Computed values

Crystal  Symmetry  Case  Theory  Remark  Result
AlIn3P4  P-43m  neutral P vacancy, 32-atom cell, from the pure elements  DFT (LDA)  doubtful: it includes the strain energy of another functional's geometry  defect formation energy 3.13 eV
TiAl3  C2/m  -  DFT (PBEsol)  -  DOS near EF (about ±0.4 eV) 0.352 states/eV per atom
AgBP2S6  C2  atomically thin sheet, thickness of 3 layers  r2SCAN+rVV10  -  electron affinity 4.50 eV
In2GaP3  Imm2  neutral P vacancy (next to 2 Ga and 2 In), 30 atoms per supercell, pure elements as reference  PET-OMat-S (machine-learned potential)  -  defect formation energy 2.43 eV
PdSeS  P21/c  Br atom occupying a S lattice site, 1 of 8 replaced  DFT (LDA)  doubtful: it includes the strain energy of another functional's geometry  substitution energy 0.12 eV
InZrCN(110) slab  P4/mmm  4.6 Å slab  PET-MAD-S 1.6 (machine-learned potential)  -  surface energy per unit area 0.85 J/m²
In6Al  C2/m  -  r2SCAN+D3(BJ)-ATM  -  DOS near EF (about ±0.2 eV) 0.429 states/eV per atom
NbMoS4  Cm  atomically thin sheet, 1 ML  DFT (PBE)  -  electron work function 6.02 eV
ordered In0.5Ga0.5P0.5As0.5  Cm  -  GFN1-xTB (tight binding)  -  highest Gamma-point phonon wavenumber of the calculated cell 322.9 cm⁻¹
NbWS2Se2  Cm  atomically thin sheet, 1 ML  PBE+D3(BJ)  doubtful  electron work function 5.35 eV
WGeSi  Cmcm  (010) surface, 16.1 Å film  DFT (r2SCAN)  doubtful: it includes the strain energy of another functional's geometry  surface energy per unit area 2.06 J/m²
Li5Al4  P-3m1  -  SevenNet-0 (machine-learned potential)  -  bulk modulus K 39 GPa
ordered Cd0.5Zn0.5S(11-20) slab  R3m  11.8 Å slab  DFT (r2SCAN)  -  surface energy per unit area 0.42 J/m²
Sc2YAlSi4O14  C2  -  MS2  doubtful  electron effective mass m* 5.62 mₑ
HfTaSe4  P2/m  atomically thin sheet, thickness of 2 layers  DFT (LDA)  -  electron work function 5.18 eV
high-temperature clinoenstatite (MgSiO3)  C2/c  (001) surface, 9.8 Å film  r2SCAN+rVV10  -  electron affinity 2.74 eV
Zr5AlSn3  P63/mcm  -  MS2  doubtful: it includes the strain energy of another functional's geometry  enthalpy of formation -0.71 eV atom⁻¹
MgZnSiO4  I212121  In atom occupying a Zn lattice site, 1 of 4 replaced  DFT (PBE)  doubtful: the k-mesh, or the interpolation on it, may be too coarse  total spin magnetic moment of the cell 0.416 μ_B; largest single-site spin moment (m_max) 0.090 μ_B
La4Bi3  I-43d  Y substituting for La, 1 in 16  DFT (LDA)  -  substitution energy 0.24 eV
PdSe2  Pa-3  (010) surface, 12.5 Å film  DFT (PBE)  -  mean nearest-neighbor separation 2.479 Å; film thickness (nucleus to nucleus) 11.07 Å; minimum interatomic distance 2.408 Å
ordered Sc0.6Al0.4N(010) slab  Immm  6.6 Å slab  WC  -  IP 3.78 eV
Ga2AlAs2Sb(100) slab  Pmn21  8.2 Å slab  DFT (PBEsol)  -  surface energy per unit area 0.64 J/m²
CSi3  R3m  -  DFT (PBEsol)  -  volume 14.2 A^3/atom
PbGe3STe2Se  Pm  -  rev-vdW-DF2  -  electron effective mass m* 0.27 mₑ
TiNbC2(110) slab  P4/mmm  8.8 Å slab  DFT (PBE)  -  electron work function 3.91 eV
ordered InSb0.5As0.5  P-4m2  neutral In vacancy, 32 atoms per supercell, pure elements as reference  r2SCAN+D3(BJ)  doubtful: it includes the strain energy of another functional's geometry  defect formation energy 2.71 eV
RbBSe3(010) slab  P21/c  18.4 Å slab  HSE06@PBE  -  electron affinity 1.79 eV
BiRuO3  R3c  Sn atom occupying a Bi lattice site, 1 of 6 replaced  DFT (PBE)  doubtful: it includes the strain energy of another functional's geometry  substitution energy -0.32 eV
BaMg2Tl  Fm-3m  Sn atom occupying a Tl lattice site, 1 of 8 replaced  DFT (r2SCAN)  -  DOS near EF (about ±0.4 eV) 0.389 states/eV per atom
CsCNS(100) slab  Pnma  12.3 Å slab  DFT (PBEsol)  -  electron affinity 1.38 eV
KMgSb(100) slab  P4/nmm  14.5 Å slab  DFT (PBE)  -  IP 3.62 eV
MnP-type nickel monosilicide(001) slab  -  11.0 Å slab  DFT (PBEsol)  -  DOS near EF (about ±0.2 eV) 0.382 states/eV per atom